Computed values

Compound & System & Functional & Remark & Result \\
\hline
hexagonal AlN (P63mc) with S substituting for 6.25% of the N atoms (3.0×10²¹ cm⁻³) & r2SCAN cell size and shape kept as before doping, periodically spaced neutral dopants, local point group 3m & DFT (r2SCAN) & not checked against measurements & average S nearest-neighbor distance 2.223 Å; shortest distance from S to an atom in its first coordination shell 2.218 Å; length of the longest bond between sulfur and its nearest neighbours 2.237 Å; S off-center displacement 0.01 Å; mag. moment/dopant 1 μB; average first-nearest-neighbor (1NN) distance at the host site prior to substitution 1.891 Å \\
β-phase Ga₂O₃ (C2/m) doped on O sites to S/(S + O) = 1.11 at.% (6.3×10²⁰ S atoms/cm³) & periodic array of neutral dopants, site beside 3 Ga (1 of them tetrahedral), at the undoped r2SCAN lattice, site symmetry m & DFT (r2SCAN) & not checked against measurements & average S nearest-neighbor distance 2.241 Å; shortest distance from S to an atom in its first coordination shell 2.180 Å; length of the longest bond between sulfur and its nearest neighbours 2.272 Å; S off-center displacement 0.42 Å; average first-nearest-neighbor (1NN) distance at the host site prior to substitution 1.909 Å \\